First-principles data

We ran r2SCAN+rVV10 on the (111) surface plane of La2Au2In (space group P4/mbm) and found that its surface energy per unit area is 1.2 J/m^2.
When the (100) surface plane of FeRu2OsGeSi3 (space group P21) is calculated with DFT (r2SCAN) (remark: on (100), next to Os), the r2SCAN energy of CH4 fragments coadsorbed on neighboring sites is -0.06 eV.
We ran DFT (r2SCAN) on Nb4Ni14TlSb2 (space group I4/mmm) and found that its average volume per atom is 14 Å^3/atom.
We ran r2SCAN+rVV10 on In4As3Te (space group I-42m) and found that its E_form is -0.3 eV per atom.
When MgCo2Al6O12 (space group I41/amd) is calculated with r2SCAN+U, the average volume per atom is 9 Å^3/atom.
We ran hybrid DFT (HSE06) on YAlN2 (space group I-42d) and found that its calculated E_gap is 4.0 eV.
We ran r2SCAN+rVV10 on AgBe2AlO4 (space group P-3m1) and found that its E_form is -2.6 eV per atom.
We ran HSEsol on Zn16Ge15BiSb31Se (space group P1) and found that its net spin moment is 0.0 μB/atom.
We ran DFT-PBEsol on Ca4IrIn (space group F-43m) and found that its K0 is 38 GPa.
When Zr4InGa11 (space group I4/mmm) is calculated with DFT (r2SCAN), the K0 is 101 GPa.
We ran G₀W₀@r2SCAN (with r2SCAN's spin-orbit coupling added) on Rb4PbO4 (space group P-1) and found that its calculated direct bandgap Eg,dir (G0W0 with SOC) is 4.01 eV and its calculated energy difference between the lowest direct and fundamental quasiparticle gaps (G₀W₀ including spin–orbit coupling) is 0.04 eV.
When CsGaRhRuO6 (space group C2221) is calculated with r2SCAN+rVV10, the calculated E_gap is 0.6 eV.
We ran DFT (r2SCAN) on LuHf2IrGeAs (space group Pmmn) and found that its E_form is -1.1 eV per atom.
When Y2CuSi (space group Amm2) is calculated with r2SCAN+rVV10, the average volume per atom is 22 Å^3/atom.
When CsK3Sn2Cl8 (space group P1) is calculated with DFT (r2SCAN), the calculated min. direct gap is 4.33 eV and the calculated E_gap with SO coupling is 4.21 eV.
We ran DFT (r2SCAN) on YCu2Al3 (space group P6/mmm) and found that its net spin moment is 0.0 μB/atom.
When the (100) surface of CdGeN2 (space group Pna21) (atoms: as cut) is calculated with r2SCAN+rVV10, the ionisation potential from a semi-local functional is 6.14 eV and the E_vac − E_CBM (semilocal DFT) is 4.68 eV.
We ran hybrid DFT (HSE06) on Ga2Al2Si11C11O6 (space group P3m1) and found that its calculated min. direct gap is 2.79 eV and its calculated E_gap with SO coupling is 2.42 eV.
When Mg3Mo6As2Se6 (space group R-3) is calculated with DFT (r2SCAN), the average volume per atom is 20 Å^3/atom.
We ran DFT (r2SCAN) on SrIrGa4 (space group Pmma) (elements: metals) and found that its formation energy of the most stable exchange antisite pair is 1.64 eV.
We ran G₀W₀@r2SCAN on LiSr2Nd6Al3O16 (space group P4/mmm) (remark: 4f levels left out) and found that its smallest vertical quasi-particle gap at the G₀W₀ level with an r²SCAN reference is 4.67 eV and its offset of the smallest direct gap above the band gap in G0W0 starting from r2SCAN is 0.00 eV.
We ran DFT (r2SCAN) on the (121) surface plane of GaAl3O6 (space group P21) and found that its surface energy per unit area is 1.7 J/m^2.
We ran DFT (r2SCAN) on CuV3O9 (space group C2/c) and found that its calculated E_gap is 1.1 eV.
When Mg4TeSe3 (space group R-3m) is calculated with an optimally tuned hybrid with spin-orbit coupling, the calculated E_gap is 1.4 eV.